First-principles data

At the r2SCAN meta-GGA level, a Zn atom (bonded to 4 O; 3.32 Å from the defect) at interstitial H (charge -1; as H on metal; nearest metals Zn at 1.7 Å, In at 2.0 Å, Zn at 2.5 Å, Ga at 3.1 Å and Zn at 3.1 Å) in amorphous In-Ga-Zn oxide (In:Ga:Zn = 1:1:2) (remark: not checked against measurements; a learned potential made the glass; usually not the lowest form at this charge; without the cell's charged background, about 0.2 eV higher per unit of positive charge; with the core hole its sign may differ) shows an initial-state chemical shift of the Zn 1s binding energy from its mean in the defect-free film of -0.07 eV and a defect-induced initial-state shift in the Zn 1s binding energy of the same atom of 0.01 eV.
At the r2SCAN meta-GGA level, O diffusion along the coincidence interface of Rh(111) with Ta-terminated WC-type TaN(0001) (matched at 16:13 surface cells, rotated by 13.9°, TaN strained by 1.5% and 1.5%) (remark: this method missed its lab check; an idealized interface) shows a relative energy of substitutional O, referenced to the most stable O state there of 1.37 eV and an E(O_i) − E(most stable O state there) of 0.00 eV.
At the transition-state theory on r2SCAN+rVV10 level, the reaction SiCl2(g) + H* → SiHCl2* (insertion in a surface bond) at a surface Ge atom next to Si on Si(001)-(2×1):H (2.36 nm² cell) (remark: not checked against measurements) shows a log k (base 10, s⁻¹) referenced to the adsorbed state, T = 800 °C of 9.9 and a log k (base 10, s⁻¹) referenced to the adsorbed state, T = 1000 °C of 10.3.
At the HSE06 (relaxed in HSE06) level, O_i in a-Ga-Zn-O (Ga:Zn = 1:5) (at a site where it rests at charge 0 as a peroxide ion, with O bonded to Zn at 2.01 Å, Zn at 2.05 Å, Zn at 2.08 Å, and O bonded to Zn at 2.00 Å, Zn at 2.14 Å, Fermi level at the conduction band minimum, against ½O2) (remark: a learned potential made the glass; not checked against measurements, and a related check on crystals missed; one site in one model; a lower form of another sort isn't counted) shows a formation energy of the defect in the -1 charge state of 0.16 eV.